Simulation summary

YRu$_{4}$Sn$_{6}$ (space group I$\bar{4}$2m, #121) / revTPSS (remark: doubtful: it includes the strain energy of another functional's geometry) / enthalpy of formation: -0.41 eV atom⁻¹
ordered AuGaS$_{1.5}$Te$_{0.5}$ (space group C2, #5) / DFT-HSE06 / enthalpy of formation: -0.41 eV atom⁻¹
Ru$_{3}$Ag$_{2}$Cu$_{2}$ (space group I4mm, #107) / DFT-PBEsol / enthalpy of formation: 0.31 eV atom⁻¹
CuCoC$_{4}$N$_{4}$Se$_{4}$ (space group I$\bar{4}$, #82) / DFT-HSE06 (remark: doubtful: it includes the strain energy of another functional's geometry) / enthalpy of formation: 0.27 eV atom⁻¹
Mn$_{2}$FeAl$_{5}$ (space group Amm2, #38) / DFT-r2SCAN (remark: doubtful: it includes the strain energy of another functional's geometry) / enthalpy of formation: -0.23 eV atom⁻¹
TaNb$_{2}$W$_{3}$Al$_{2}$ (space group C2, #5) / optB88-vdW / enthalpy of formation: -0.10 eV atom⁻¹
Pb3HgTe4 (space group P4/mmm) / PET-OMAD-S (machine-learned potential) / enthalpy of formation: -0.27 eV atom⁻¹
TaCrPt$_{6}$ (space group P$\bar{6}$m2, #187) / DFT-PBEsol (remark: doubtful: two programs disagree under PBEsol) / enthalpy of formation: -0.45 eV atom⁻¹
Pb2CoPO6 (space group Fm-3m) / DFT-r2SCAN / enthalpy of formation: -1.38 eV atom⁻¹
Sr4Rh2Au2CN (space group I4/mmm) / r²SCAN+SOC (remark: doubtful: it includes the strain energy of another functional's geometry) / enthalpy of formation: -0.61 eV atom⁻¹
ordered SnSe$_{1.5}$Te$_{0.5}$ (space group P$\bar{6}$m2, #187) / rev-vdW-DF2 / enthalpy of formation: -0.13 eV atom⁻¹
Li4Zn3 (space group R-3m), started as C2/m / DFT-r2SCAN / enthalpy of formation: -0.18 eV atom⁻¹
InSbCl$_{6}$ (space group C2/m, #12) / DFT-r2SCAN / enthalpy of formation: -1.08 eV atom⁻¹
Pb5S2Se2Te (space group C2/m) / r²SCAN+SOC (remark: doubtful: it includes the strain energy of another functional's geometry) / enthalpy of formation: -0.52 eV atom⁻¹
CuInSbO4 (space group Imma) / DFT-HSE06 (remark: doubtful: it includes the strain energy of another functional's geometry) / enthalpy of formation: -1.05 eV atom⁻¹
LiTiZr$_{2}$O$_{6}$ (space group I4/m, #87) / RPA@r²SCAN / enthalpy of formation: -2.85 eV atom⁻¹
ordered Ba$_{0.5}$Sr$_{0.25}$Ca$_{0.25}$Se$_{0.75}$S$_{0.25}$ (space group C2/m, #12), C2/m order with 42% unlike pairs / DFT-HSE06 / enthalpy of formation: -2.25 eV atom⁻¹
Nb$_{2}$SbO$_{7}$F (space group Cmmm, #65) / SevenNet-l3i5 (machine-learned potential) / enthalpy of formation: -2.21 eV atom⁻¹
Hf3Ru4Zn (space group R-3m) / DFT-HSE06 / enthalpy of formation: -0.78 eV atom⁻¹
In3Al5PAs7 (space group Pm) / DFT-r2SCAN / enthalpy of formation: -0.53 eV atom⁻¹
Ba$_{2}$ScTaO$_{6}$ (space group Pmm2, #25) / MACE-MPA-0+D3(BJ) (machine-learned potential) / enthalpy of formation: -3.36 eV atom⁻¹
ordered Ba$_{2}$Au$_{2}$As$_{0.5}$P$_{0.5}$Bi (space group P$\bar{6}$m2, #187) / DFT-r2SCAN / enthalpy of formation: -0.95 eV atom⁻¹
V$_{5}$Ru (space group P4/mmm, #123) / BEEF-vdW (remark: doubtful: it includes the strain energy of another functional's geometry) / enthalpy of formation: -0.20 eV atom⁻¹
Mo$_{8}$Ni (space group I4/mmm, #139) / RPA@r²SCAN / enthalpy of formation: 0.13 eV atom⁻¹